Simulation summary

According to PBE, ZrTaGe2 (R-3m) has a density of electronic states g(E) within roughly 0.2 eV on either side of the Fermi level of 0.553 states/eV per atom, a Fermi-surface average of vF of 4.418 10⁵ m/s, a Drude ħω_p (rms average over x, y and z) of 4.113 eV, an in-plane Drude plasma frequency of 4.098 eV, a Drude plasma energy ħω_p along the c axis of 4.145 eV and an orientation-averaged ρλ product of 15.09 10⁻¹⁶ Ω m².